Calculated properties

InAlO₃ (R3c, no. 161), Hᵢ | the study of a defect (r2SCAN, against HSE06's band edges) | E_form (mid-gap Fermi level, growth conditions favoring the defect) 0.59 eV
LaZn₃AlTi₃O₁₂ (R-3, no. 148) | HSE | computed Eg^dir 3.20 eV
Li₄BaSrCaSi₂N₆ (C2, no. 5) | r²SCAN | mass per unit volume 3.89 g/cm³ | decomposition energy (negative if stable) 38 meV per atom | cohesive energy 4.39 eV per atom
chromium orthoniobate (I4₁md, no. 109) | r2SCAN+U | ΔHf -2.7 eV per atom
TbIrGa (Pnma, no. 62) | r²SCAN | ΔHf -1.0 eV per atom
ZrRhSb (Pnma, no. 62), (100) surface | r²SCAN | γ_surf 1.7 J/m²
Na₂CdSe₂ (Ibam, no. 72) | r2SCAN+rVV10 | ΔHf -1.0 eV per atom
PbCu16Be7Ge8Te32 (P-4) | HSEsol | volume per atom 26 Å³ per atom
K₃Bi₂(AsO₄)₃ (C2/c, no. 15), (010) surface | r²SCAN | γ_surf 0.5 J/m²
ThGeSe3 (P21/m), (10-1) surface | r2SCAN+D4 (remark: may be polar) | γ_surf 0.2 J/m²
NiTaWO6 (P42nm), neutral O vacancy | r²SCAN | net moment change per monovacancy (ΔM_vac) 0.35 Bohr magnetons
Nb2N3 (Pnma), (100) surface | DFT-LDA | workfunction 5.4 eV
Ti₇B₄O₃ (Immm, no. 71) | r²SCAN | volume per atom 10 Å³ per atom
Pt6Pb2Si (P-62m) | r²SCAN | shear modulus 17 GPa | Young modulus 48 GPa
BeCo₂O₄ (Pnma, no. 62) | HSE | computed Eg^dir 3.74 eV | mass per unit volume 5.65 g/cm³ | decomposition energy (negative if stable) 29 meV per atom
cubic dysprosium(III) oxide, Ca_{Dy} | derived from HSE06, and from the study of a defect (r2SCAN, against HSE06's band edges, with one trapped carrier's self-interaction removed) (remark: 4f levels left out) | energy distance of the dopant acceptor level from the valence or conduction band edge, whichever is closer 0.98 eV
Mg4MnGe3O12 (R-3), (0001) surface | r2SCAN+U | ionization potential (IP) 5.8 eV
CoNi3Pt2 (P-1) | r²SCAN | B0 213 GPa
TmCu3I3Br3 (P-31m) | r²SCAN | shear modulus 7 GPa | Young modulus 17 GPa
zirconium(II) chloride (P-1, no. 2), (100) surface | RPBE (remark: relaxed again to a c axis 21% longer than its try's) | adsorption energy of atomic hydrogen at the GGA-RPBE level -0.62 eV
CaLaAlO₄ (I4mm, no. 107) | r²SCAN | mass per unit volume 5.30 g/cm³ | decomposition energy (negative if stable) 29 meV per atom | cohesive energy 6.47 eV per atom
Cs2WO4 (Pnma), (010) surface | r²SCAN | γ_surf 0.2 J/m²
BaCaTi₂O₆ (Pmc2₁, no. 26) | r²SCAN | B0 125 GPa
Fe7Rh2Ga (P4/mmm) | GGA-PBEsol | ΔHf -0.1 eV per atom